{"formula": "ordered KMgAs0.5P0.5", "sg": "P4mm, #99", "case": "(1,1) superlattice", "xc": "DFT (PBEsol)", "low-frequency dielectric constant": 11.7}